Calculated properties

Crystal & Space group & Case & Functional & Result \\
\hline
rhombohedral SbScO3 & R3m, no. 160 & - & MACE-MPA-0 (machine-learned potential) & lowest optical-branch frequency at the BZ center (negative for an imaginary mode) 182.2 cm^-1 \\
trigonal InMnGaF6 (indium manganese gallium fluoride) & P312, no. 149 & - & MS2 & volume per atom 16.7 Å³/atom \\
monoclinic PtSeS & Pm, no. 6 & Pm order with 50% unlike pairs & HSE06+D3 & computed electronic band gap 0.99 eV \\
triclinic C18H16N4O2 & P-1, no. 2 & at 6 GPa & optB86b-vdW & effective mass of electrons 3.90 m_e \\